Calculated properties

formula & symmetry & case & functional & calculated bandgap [eV] \\
\hline
(101) ordered Hf₂.₅Ti₀.₅Rh₂ surface & #123 & 9.6 Å slab & HSE06 & 0.00 \\